Computed values

DFT (r2SCAN) gives La2Zn6Ge3 (space group P-62m) a G of 57.3 GPa, a Young's modulus of elasticity of 140 GPa, a lateral contraction ratio ν of 0.22, a volumetric mass density of 6.99 g cm⁻³, a bulk modulus (K) of 82.1 GPa and an A^U of 0.01.